- C1 S1 Ti2 in P6_3/mmc, (11-20) slab, 4.7 Å film: PET-OMat-S (machine-learned potential) surface energy 2.1 J m⁻²